DFT results

r²SCAN+rVV10 predicts that a film of TaC (100) (Fm3̄m) on BaCu₂O₂ (112) (I4₁/amd) has a shortest interfacial contact distance of 1.92 angstrom and a potential step due to the interface dipole of -0.341 eV.